DFT results

formula	symmetry	system	method	remark	result
pristine TiN(100)	-	reaction [C2H3O2]* + Ru(C6H6)(chd) → [C2H3O2]Ru(C6H6)* + chd (Ru(C6H6)(chd) = (benzene)(1,3-cyclohexadiene)ruthenium) at a full inhibitor layer of acetic acid (bound by AcOH → C2H3O2* + ½ H2; 5.6 per nm²), 1.78 nm² cell	rev-vdW-DF2//r2SCAN+rVV10	not checked against measurements; a higher saddle may lie on the way; from a constrained structure, not a true saddle; the constraint may raise the top	ETS relative to the separated reactants 4.12 eV; reaction barrier from the adsorbed state 4.56 eV
gaseous AlOF⁺	-	doublet, cation of: fluorooxoaluminium	ωB97X-D3(BJ)	-	Al–O distance 1.701 Å; Al–F distance 1.594 Å; bond angle ∠(F–Al–O) 180 deg
the gas-phase dissociative ionization e⁻ + TaHF2 → TaHF⁺ + F + 2 e⁻	-	-	CCSD(T)//ωB97X-D3(BJ)	not checked against measurements; a ground state's spin is unsure	thermodynamic threshold (T = 0 K) 14.50 eV
amorphous In-Ga oxide (In:Ga = 1:1)	-	O atom (neighbours Ga at 1.82 Å (which has 4 O), In at 2.08 Å (5 O), In at 2.15 Å (6 O)), defect-free, quenched sample 1, 1 eV broadening, energy scale calibrated to ZnO's measured peak	LAK with a full core hole on r2SCAN geometries	such values missed their lab check; a learned potential made the glass	O K-edge onset energy (σ = 0.25 Mb) 531.91 eV; centre of gravity of the oxygen K-edge X-ray absorption spectrum over 528–548 eV 538.69 eV; oxygen K-edge absorption peak energy (1st of 4 peaks) 533.7 eV; position of the 2nd of 4 oxygen K-edge absorption peaks 536.5 eV; O K-edge XANES peak position (peak 3 of 4) 541.4 eV; X-ray absorption peak energy Ep (O K edge, 4th of 4 peaks) 545.9 eV
Σ3 (111) twin boundary in B20 CoSi	-	-	PBEsol + Landauer transport	the same calculation in r2SCAN missed its lab check on pure metals' clean boundaries; sensitive to the cell, as the crystal has few channels; may not be converged; its magnetic state is unsure	specific resistance 25.2 fΩ m²; mean reflection coefficient for electrons 66.1 %; Landauer G/A 0.02621 ×10¹⁵ S/m²
TiSi2	Fddd	dissolved Zn, rich limits set by the pure elements or spontaneous vacancies, ignoring other compounds	optB86b-vdW on r2SCAN geometries	not checked against measurements	activation energy for interstitial diffusion at equilibrium under Ti-rich conditions, referenced to the most stable site 2.96 eV; activation energy for interstitial diffusion at equilibrium under Si-rich conditions, referenced to the most stable site 2.14 eV
F-doped silicon oxide (SiOF) with 7 at.% F (amorphous Si₃₆F₈O₆₈ model)	-	reaction Si-F + H2O → Si-OH + HF of one molecule with one Si-F bond, at one 1.59 Å bond picked for a low transition state, with the attacked Si bonded to 1 F and 3 O, and the leaving F to 1 Si	r2SCAN+rVV10	not checked against measurements; the glass is a bond-switching model	E(pre-reaction complex) − E(empty glass) − E(free molecule) -0.45 eV
SiO2 on Si3N4	-	model's only Si atom bonded to two N, one H and one O in the amorphous Si3N4 in a stack	PBEsol on HSE06 geometries	atoms' shifts narrowly missed their lab check; one small model of the interface; the frozen core made Si's shifts 12% too large in test molecules	Si 2p initial-state CLS with respect to the average line position in the a-Si₃N₄ interior -0.30 eV
beta-gallia	-	O–O defect pair (Oᵢ–Oᵢ), charge +1, spin 1/2, about C1 symmetry, nucleus: O with 1 O at 1.31 Å and 1 Ga at 2.02 Å, part of the defect and with the most spin	HSE06 hybrid DFT	this charge is never the stable one	¹⁷O hyperfine coupling (Axx + Ayy + Azz)/3 -48.0 MHz; ¹⁷O dipolar hyperfine coupling T (A∥ = a_iso + 2T) -95.1 MHz; ¹⁷O CQ 15.1 MHz; EFG asymmetry parameter η 0.86; net unpaired spin inside the atomic Voronoi polyhedron 0.529 electrons; s-orbital spin population in the atom's PAW sphere 0.009 electrons
elemental silicon	-	C–H defect pair (C_Si–Hᵢ), charge +1, C3v symmetry, atom: the defect's C, with 1 H and 3 Si as neighbours	r2SCAN meta-GGA	-	highest single-atom vibrational wavenumber with all other atoms frozen 861 cm⁻¹; single-atom vibrational frequency along the axis of intermediate stiffness with all other atoms frozen 600 cm⁻¹; lowest principal Einstein frequency of the atom with the rest of the lattice held fixed 596 cm⁻¹
TiF₄ adsorbed on Ru(0001) precovered with 1 ML H in fcc hollows	-	coverage 0.99 per nm², intact	r2SCAN+rVV10	-	E_def,surf 0.00 eV; ΔE_def of the adsorbate 0.01 eV; E_int between the deformed adsorbate and surface -0.34 eV; non-local van der Waals contribution to the adsorption energy -0.24 eV; ΔE_ZPE on adsorption 0.01 eV; highest normal-mode wavenumber of the adsorbate in the harmonic approximation 795 cm⁻¹
SnO2 (P42/mnm) with Ta on 4.17% of the Sn sites (1.1×10²¹ cm⁻³)	-	periodic array of neutral dopants, at the undoped r2SCAN lattice, no spin-orbit coupling	r2SCAN meta-GGA	not checked against measurements	mean energy of the second-lowest Ta d level in the conduction band (above the valence band edge) 4.49 eV; bottom of the second-lowest Ta d level in the conduction band (above the valence band edge) 4.03 eV; top of the second-lowest Ta d level in the conduction band (above the valence band edge) 4.77 eV; filling of the second-lowest Ta d level in the conduction band 0.0 %; share on Ta of the second-lowest Ta d level in the conduction band 61 %